Calculated properties

CdS (cadmium sulphide) (space group P6_3mc, no. 186), wurtzite phase, under pure shear stress on the (0001) plane in the [1-100] direction; DFT-r2SCAN (remark: not checked against measurements); engineering shear strain at the peak stress 28 %
amorphous In-Ga oxide (In:Ga = 1:5), O atom (bonded to 1 In and 3 Ga; 2.77 Å from the defect) at an O vacancy with two H 3.9 and 4.1 Å away (charge 0; as two H on metals; the missing O was bonded to 3 Ga; the metals nearest to the vacant site are Ga at 2.1 Å, Ga at 2.1 Å, Ga at 2.8 Å, Ga at 2.9 Å and Ga at 2.9 Å); DFT-r2SCAN (remark: not checked against measurements; a learned potential made the glass; includes a lasting rearrangement of the glass; with the core hole its sign may differ); initial-state O 1s binding-energy shift (relative to its element's mean in the defect-free film) 0.21 eV; initial-state O 1s binding-energy shift (relative to the same atom without the defect) -0.20 eV
bond scission of adsorbed CHCHCHCHCHC that gives CHCCHCHCHC* and H* on platinum (111); RPBE//rev-vdW-DF2; activation barrier from the adsorbed reactant 0.62 eV
non-crystalline In-Ga oxide of metal composition In:Ga = 1:1, In atom (bonded to 6 O; to 5 O without the defect; 3.09 Å from the defect) at interstitial H (charge -1; as H on metal; nearest metals Ga at 1.7 Å, In at 1.8 Å, Ga at 2.7 Å, In at 3.1 Å and Ga at 3.3 Å); DFT-r2SCAN (remark: such values missed their lab check, which had only other elements; a learned potential made the glass; usually not the lowest form at this charge; includes a lasting rearrangement of the glass); quadrupole coupling C_Q of ¹¹⁵In -138 MHz; field-gradient asymmetry η 0.89
diamond cubic Si (space group Fd-3m), interstitial Cu, charge 0, spin 1/2, about Td symmetry, nucleus: Si with 4 Si at 2.36 Å, 4.69 Å from the atom with the most spin, mean of 4 alike; DD-PBE0 on HSE06 geometries (remark: probably depends on the cell's size; the isotropic part lacks core polarization); isotropic ²⁹Si hyperfine coupling a -25.0 MHz; axial ²⁹Si hyperfine coupling b (A∥ = a + 2b) -0.30 MHz
shorted thin-film capacitor of wurtzite-structured Al0.67Sc0.33N(0001) with Ti-terminated TiN(111) as top and bottom electrodes, 8 cation planes thick, ordered alloy with zigzag chains of the rarer cation, rock-salt TiN strained to fit the film, single domain, with 1/3 O added for each outermost cation at its top interface; r2SCAN+rVV10 (remark: not checked against measurements; the electrode is strained by up to 5.6%; an interface reacted; carriers spilled into the film in r2SCAN+rVV10, so barriers and fields reflect a pinned band edge, not the interface); voltage on the top electrode that makes both polarities equally stable (to first order) 0.22 V
β-Si3N4(0001) with NH2 and NH coverages of 6.0 and 6.0 nm⁻², band of the Si-N stretch of NH2 bonded to Hf and Si (mixed with the motion of the slab's own bonds; symmetric Si-N stretch of N bonded to Hf and two Si; 5 modes per cell) at the reacting site after the step N-HfCl2(NH2)* + NH3 → N-HfCl(NH2)2* + HCl (earlier: HfCl4 binds at N-H and loses Cl as HCl, then NH3 replaces the grafted group's Cl with NH2, releasing HCl), slab model with a cell area of 1.5 nm²; r2SCAN+rVV10 (remark: the product may have lower forms); mean length of the stretching bonds 1.754 Å; Cartesian force constant between the bond's two atoms (along the bond) 17.1 eV/Å²
one Sb adatom on O/W(110) (θ_O = 0.5 ML, 2×1 order, O in threefold hollows), prior to any reaction with the substrate; RPBE (remark: the same calculation in r2SCAN+rVV10 missed its lab check); binding energy against the free atom (positive if bound) 2.66 eV
m-hafnia, Hf-site Lu adjacent to Hf-site Lu, total magnetization (μB): 1 for q = +1, 0 for q = 0; DD-r2SCAN (remark: such values missed their lab check); vertical emission energy if radiative (electron capture at charge +1) 4.25 eV
O-doped Si3Ge (P-4m2, 2.08% of Si sites substituted, 7.5×10²⁰ cm⁻³), ordered alloy host, neutral periodic dopants, site surrounded by 2 Si and 2 Ge, undoped r2SCAN lattice kept, Wyckoff site symmetry mm2, no SOC; HSE06 on r2SCAN geometries (remark: not checked against measurements; the conduction band edge is ill-defined); shift on doping of the lowest level into which the conduction band edge splits -0.138 eV; spectral weight of the lowest level into which the conduction band edge splits 38 %; shift on doping of the second-lowest level into which the conduction band edge splits 0.333 eV; spectral weight of the second-lowest level into which the conduction band edge splits 49 %
amorphous In-Ga-Zn oxide (In:Ga:Zn = 1:3:6), O atom (bonded to 2 In and 2 Zn; 2.61 Å from the defect) at interstitial H (charge -1; as H on metal; nearest metals Zn at 1.6 Å, Zn at 1.8 Å, Ga at 2.5 Å, Zn at 3.1 Å and In at 3.2 Å); DFT-r2SCAN (remark: not checked against measurements; a learned potential made the glass; usually not the lowest form at this charge; without the cell's charged background, about 0.2 eV higher per unit of positive charge; with the core hole its sign may differ); initial-state O 1s binding-energy shift (relative to its element's mean in the defect-free film) 0.41 eV; initial-state O 1s binding-energy shift (relative to the same atom without the defect) -0.03 eV
vacant O site near the boundary between non-crystalline La2O3 and non-crystalline HfO2, at a depth of 3.2 Å in amorphous HfO2 from interface 2, 3-fold coordinated by Hf, EF = E_VBM of a-La2O3, relative to molecular O2; DFT-r2SCAN (remark: one site in one model; not converged with the cell's size; a lower structure may be missing; not checked against measurements); formation energy (charge +2) 0.96 eV
interstitial B at the Σ5 (310)[001] symmetric tilt grain boundary in θ-CuAl2, one impurity atom per 0.91 nm²; RPBE (remark: not checked against measurements; on the faces it's nearly two separate defects; the fracture surfaces are metastable); Rice-Wang change in the work of separation per solute atom (negative if embrittling) (solute at its most stable site on either fracture surface) -0.35 eV
Br-covered ZrN(100) at a coverage of 4.8 Br atoms/nm², starting from the clean surface, removal of one surface atom as ZrBr(g), in-plane supercell area: 0.84 nm2; RPBE//r2SCAN+rVV10 (remark: not checked against measurements; an upper bound); removal energy (at the easiest site found, with any ligands taken from the surface) 7.02 eV
C_i in the subsurface of the TiN(100) face, areal carbon concentration 1.4 nm⁻², lowest-energy configuration with the atom in the first 2.15 Å below the surface; BEEF-vdW on rescaled rev-vdW-DF2 geometries (remark: the same calculation in rev-vdW-DF2 missed its lab check on pure metals; a host atom moved far off its site; reference state: run without spin, though it may be magnetic); energy relative to C on the surface -0.77 eV
dissociation of adsorbed HCOOH into adsorbed HCO and adsorbed OH on Ir(211) bearing 1.6 acetylacetonate ligands per nm², 1.82 nm² cell, acac: acetylacetonate; RPBE//rev-vdW-DF2 (remark: the layer has a lower arrangement that the search missed; counts from the reactant's rearranged layer; the top may be too high, as its layer is in a higher form than the reactant's; the search may have missed a lower arrangement of the layer; any barrier to entering the layer is left out); energy of the transition state relative to the gas-phase reactant 0.56 eV